DFT results

- bare TiN(100) surface, reaction MoCl5 → MoCl4* + Cl* at a full inhibitor layer of butanoic acid (bound by nPrCOOH → C4H7O2* + ½ H2; 5.6 per nm²), lateral cell area 1.78 nm², under 10 Pa of gas: transition-state theory on r²SCAN+rVV10 (remark: not checked against measurements; a product has no bond to the surface, and might desorb; an unconfirmed saddle; each molecule is taken to wait as the bound ion; with estimated vibrations) log10(k_−1/s⁻¹) for the reverse step at 400 °C 9.8
- a-Al$_{2}$O$_{3}$ with 7.2 F/nm², reaction F* + MoCl5 → Cl* + MoFCl4, lateral cell area 1.11 nm², under 10 Pa of gas: transition-state theory on r²SCAN+rVV10 (remark: this method missed its lab check on sticking probabilities; one patch of a glass that a learned potential made; other bonds change too; the slab has a lower form; with estimated vibrations) log10(k_−1/s⁻¹) for the reverse step at 250 °C 8.8
- bare Co(0001) slab, reaction MoCl5 → MoCl5* (between the inhibitors) at a full inhibitor layer of ethanol (bound by EtOH → C2H5O* + ½ H2; 5.4 per nm²), lateral cell area 1.47 nm², under 10 Pa of gas: transition-state theory on r²SCAN+rVV10 (remark: not checked against measurements; from a constrained structure, not a true saddle; the inhibitors move aside, over an unknown barrier; the top may be a constrained point on the way into the layer; with estimated vibrations) log10(k_−1/s⁻¹) for the reverse step at 400 °C 3.7
- OH-terminated amorphous HfO$_{2}$ (6.7 OH nm⁻²), reaction O-H* + Hf(OiPr)4 → O-Hf(OiPr)3* + iPrOH (Hf(OiPr)4 = tetraisopropoxohafnium) at a full inhibitor layer of (dimethylamino)trimethylsilane (bound by SiMe3(NMe2) + H* → SiC3H9* + C2H7N; 2.5 per nm²), lateral cell area 1.19 nm², under 10 Pa of gas: transition-state theory on ωB97M-V//r²SCAN+rVV10 (remark: not checked against measurements; a surface atom is drawn up, over an unknown barrier; from a constrained structure, not a true saddle; one patch of a glass that a learned potential made; the top may be a constrained point on the way into the layer; with estimated vibrations) log10(k_−1/s⁻¹) for the reverse step at 250 °C 9.4, log10 of the reaction probability per surface collision at 250 °C -10.0
- bare Cu(110) slab, reaction MoCl5 → MoCl5* (between the inhibitors) at a full inhibitor layer of aniline (bound by aniline → C6H6N* + ½ H2; 3.7 per nm²), lateral cell area 1.08 nm², under 10 Pa of gas: transition-state theory on rev-vdW-DF2//r²SCAN+rVV10 (remark: not checked against measurements; each molecule is taken to wait as the bound ion; from a constrained structure, not a true saddle; the top may be a constrained point on the way into the layer; with estimated vibrations) log10(k_−1/s⁻¹) for the reverse step at 400 °C 10.9
- bare Ru(0001) slab, reaction C4H11O3Si* + H2 → Si(nBu)(OH)3 + H* at a full inhibitor layer of butyltrihydroxysilane (bound by Si(nBu)(OH)3 → SiC4H11O3* + ½ H2; 5.1 per nm²), lateral cell area 1.57 nm², under 10 Pa of gas: transition-state theory on optB88-vdW//r²SCAN+rVV10 (remark: r2SCAN+rVV10 missed its lab check on layers' densities and losses; other bonds change too) log10(k_−1/s⁻¹) for the reverse step at 250 °C 11.6, E$_{a}$ for desorption of the gaseous product (Arrhenius, 250 °C) 1.38 eV, log10 of the rate coefficient for desorption of the gaseous product in s⁻¹ at 250 °C 9.9
- (0001) face of beta-Si$_{3}$N$_{4}$ with a mixed termination of 6.0 Cl and 6.0 NH per square nanometre, reaction MoF6 → MoF5(Cl)* + F* (in which the surface's Si-Cl bond parts, with what it took from the surface in brackets), lateral cell area 1.50 nm², under 10 Pa of gas: transition-state theory on rev-vdW-DF2//r²SCAN+rVV10 (remark: this method missed its lab check on sticking probabilities; a product has no bond to the surface, and might desorb) log10(k_−1/s⁻¹) for the reverse step at 250 °C -9.7
- bare W(110), reaction [C6H5O3P]H* + MoCl5 → [C6H5O3P]MoCl4* + HCl at a full inhibitor layer of phenylphosphonic acid (bound by PhPO3H2 → PC6H6O3* + ½ H2; 2.0 per nm²), 1.48 nm² cell, gas at 10 Pa: transition-state theory on optB88-vdW//r²SCAN+rVV10 (remark: not checked against measurements; with estimated vibrations) log10(k_−1/s⁻¹) for the reverse step at 400 °C 11.8, log10 of the reaction probability per surface collision at 400 °C 0.0
- Si(100)-(2×1), with one H on each dimer atom, carrying the product of Mo(MeCp)(CO)2(NO) → Mo(MeCp)(CO)(NO)* + CO, reaction MoH(MeCp)(CO)(NO)* + H2 → MoH2(CO)(NO)* + MeCpH, 1.18 nm² cell, gas at 10 Pa: transition-state theory on r²SCAN+rVV10 (remark: not checked against measurements; a lower path may exist; other bonds change too) log10(k_−1/s⁻¹) for the reverse step at 250 °C 12.5
- bare Mo(110) slab, reaction MoCl5 → MoCl4* + Cl* at a full inhibitor layer of butyltrihydroxysilane (bound by Si(nBu)(OH)3 → SiC4H11O3* + ½ H2; 5.2 per nm²), less one molecule per cell,, lateral cell area 1.54 nm², under 10 Pa of gas: transition-state theory on rev-vdW-DF2//r²SCAN+rVV10 (remark: not checked against measurements; each molecule is taken to wait as the bound ion; from a constrained structure, not a true saddle; the reference layer relaxed to a lower form; the top is only an upper limit; the top may be a constrained point on the way into the layer; with estimated vibrations) log10(k_−1/s⁻¹) for the reverse step at 400 °C 6.0
- bare WC(0001), W-terminated, reaction C4H12NSi* → CH3* + C3H9NSi* at a full inhibitor layer of (dimethylamino)trimethylsilane (bound by SiMe3(NMe2) → SiC4H12N* + CH3*; 1.1 per nm²), slab cell with a surface area of 0.88 nm²: transition-state theory on r²SCAN+rVV10 (remark: this method missed its lab check on layers' densities and losses; the products may lie far above their lowest places; with estimated vibrations) log10(k_−1/s⁻¹) for the reverse step at 250 °C 4.0
- clean (001) surface of C54-TiSi$_{2}$, reaction Hf(NMe2)4 → C8H23HfN4* + H* (by C-H scission; Hf(NMe2)4 = tetrakis(dimethylamido)hafnium) at a full inhibitor layer of bis(dimethylamino)dimethylsilane (bound by SiMe2(NMe2)2 → SiC4H12N* + C2H6N*; 1.3 per nm²), lateral cell area 1.57 nm², under 10 Pa of gas: transition-state theory on rev-vdW-DF2//r²SCAN+rVV10 (remark: not checked against measurements; a product has no bond to the surface, and might desorb; the slab has a lower form; with estimated vibrations) log10(k_−1/s⁻¹) for the reverse step at 250 °C 12.5
- bare CoSi2(111), ending in a Si-Co-Si trilayer, reaction MoO2Cl2 → MoO2Cl* + Cl* at a full inhibitor layer of (dimethylamino)trimethylsilane (bound by SiMe3(NMe2) → SiC5H14N* + H*; 2.7 per nm²), less one molecule per cell,, 1.10 nm² cell, gas at 10 Pa: transition-state theory on optB88-vdW//r²SCAN+rVV10 (remark: not checked against measurements; from a constrained structure, not a true saddle; with estimated vibrations) log10(k_−1/s⁻¹) for the reverse step at 400 °C 10.1, log10(r$_{fwd}$ / s⁻¹) per site at 400 °C, reverse reaction neglected 4.2
- wurtzite-structure (B4) CoO(0001) with 5.7 bridging OH per nm², standing in for the native oxide of cobalt, reaction MoO2Cl2 → MoO2Cl* + Cl* at a full inhibitor layer of aniline (bound by aniline + OH* → C6H6N* + H2O; 3.6 per nm²), less one molecule per cell,, lateral cell area 1.40 nm², under 10 Pa of gas: transition-state theory on rev-vdW-DF2//r²SCAN+rVV10 (remark: not checked against measurements; from a constrained structure, not a true saddle; its electronic state is in doubt; other bonds change too; the constraint may raise the top; this method nearly closes the oxide's gap; with estimated vibrations) log10(k_−1/s⁻¹) for the reverse step at 400 °C 5.2
- bare β-Mo2N(001), reaction HfCl4 → HfCl3* + Cl*, 1.44 nm² cell, gas at 10 Pa: transition-state theory on rev-vdW-DF2//r²SCAN+rVV10 (remark: this method missed its lab check on sticking probabilities; its electronic state is in doubt; r2SCAN+rVV10's magnetism here may be an artefact; the product is barely a minimum; the slab has a lower form) log10(k_−1/s⁻¹) for the reverse step at 250 °C 12.6
- amorphous TiO$_{2}$ at an OH density of 4.1 nm⁻², with the O-Ru(C$_{5}$H$_{5}$)* product of RuCp2 + O-H* → O-Ru(C$_{5}$H$_{5}$)* + CpH, reaction Ru(C5H5)* + H2 → RuH(C5H5)* + H* (with that H on an atom that held the fragment), lateral cell area 1.46 nm², under 10 Pa of gas: transition-state theory on optB88-vdW//r²SCAN+rVV10 (remark: not checked against measurements; a lower path may exist; one patch of a glass that a learned potential made; the path runs on past a lower product) log10(k_−1/s⁻¹) for the reverse step at 250 °C 9.9
- a-SiO$_{2}$ with 4.1 F/nm², reaction F* + Hf(MeCp)2Me(OMe) → OMe* + Hf(MeCp)2MeF (Hf(MeCp)2Me(OMe) = methoxo(methyl)bis(methylcyclopentadienyl)hafnium), lateral cell area 1.45 nm², under 10 Pa of gas: transition-state theory on HSE06-D3(BJ)//r²SCAN+rVV10 (remark: r2SCAN+rVV10 missed its lab check on sticking probabilities; a higher saddle may lie on the way; an unconfirmed saddle; from a constrained structure, not a true saddle; one patch of a glass that a learned potential made; the slab has a lower form) log10(k_−1/s⁻¹) for the reverse step at 250 °C 2.5, log10 of the reaction probability per surface collision at 250 °C -8.1
- Cu$_{2}$O(100) with 5.6 bridging OH/nm² (model of native copper oxide), reaction O-H* + MoO2(acac)2 → O-MoO2(acac)* + Hacac (MoO2(acac)2 = bis(acetylacetonato)dioxomolybdenum), lateral cell area 1.43 nm², under 10 Pa of gas: transition-state theory on r²SCAN+rVV10 (remark: this method missed its lab check on sticking probabilities; a lower path may exist; a structure isn't fully relaxed; crowded by its periodic images; the saddle covers only part of the step) log10(k_−1/s⁻¹) for the reverse step at 250 °C 9.0
- bare cubic TaN(100), distorted, reaction Mo(cht)(CO)3 → C10H7MoO3* + H* (by C-H scission, on the surface's metal atoms; Mo(cht)(CO)3 = tricarbonyl(cycloheptatriene)molybdenum), 1.54 nm² cell, gas at 10 Pa: transition-state theory on rev-vdW-DF2//r²SCAN+rVV10 (remark: this method missed its lab check on sticking probabilities; a structure isn't fully relaxed; its electronic state is in doubt; the ideal slab's distortion is peculiar to this cell) log10(k_−1/s⁻¹) for the reverse step at 250 °C 4.2, log10 of the reaction probability per surface collision at 250 °C 0.0
- amorphous MoO3 with 4.1 OH per nm² (a model of molybdenum's native oxide), carrying the product of O-H* + Mo(NMe2)4 → O-Mo(NMe2)3* + HNMe2, reaction Mo(NMe2)3* + H2 → MoH(NMe2)2* + HNMe2, 1.46 nm² cell, gas at 10 Pa: transition-state theory on optB88-vdW//r²SCAN+rVV10 (remark: not checked against measurements; a spin crossing wasn't calculated; its electronic state is in doubt; one patch of a glass that a learned potential made; the precursor's own reaction is doubtful) log10(k_−1/s⁻¹) for the reverse step at 250 °C 4.6, log10 of the reaction probability per surface collision at 250 °C -12.4
- hydroxylated monoclinic ZrO$_{2}$($\bar{1}$11) with 4.5 bridging OH nm⁻², reaction MoCl5 → MoCl4* + Cl* at a full inhibitor layer of butanal (bound by butanal + H* → C4H9O*; 3.0 per nm²), less one molecule per cell,, lateral cell area 1.33 nm², under 10 Pa of gas: transition-state theory on optB88-vdW//r²SCAN+rVV10 (remark: not checked against measurements; an unconfirmed saddle; in the adsorbed product the ligand only bridges to the surface; other bonds change too; the true top may be higher; with estimated vibrations) log10(k_−1/s⁻¹) for the reverse step at 400 °C 8.6
- hydroxylated (0001) surface of hexagonal La$_{2}$O$_{3}$ with 10.0 OH groups per nm², reaction O-H* + HfCl4 → O-HfCl3* + HCl, lateral cell area 1.20 nm², under 10 Pa of gas: transition-state theory on HSE06-D3(BJ)//r²SCAN+rVV10 (remark: r2SCAN+rVV10 missed its lab check on sticking probabilities; a higher saddle may lie on the way; other bonds change too; the saddle may be that of another motion; the slab has a lower form; the surface has many forms, and lower ones may exist) log10(k_−1/s⁻¹) for the reverse step at 250 °C 11.1
- bare Pt(111) slab, reaction C2H3O2* + H2O → AcOH + OH* at a full inhibitor layer of acetic acid (bound by AcOH → C2H3O2* + ½ H2; 7.2 per nm²), lateral cell area 1.67 nm², under 10 Pa of gas: transition-state theory on optB88-vdW//r²SCAN+rVV10 (remark: r2SCAN+rVV10 missed its lab check on layers' densities and losses; a higher saddle may lie on the way) log10(k_−1/s⁻¹) for the reverse step at 250 °C 6.5, log10 of the reaction probability per surface collision at 250 °C -6.4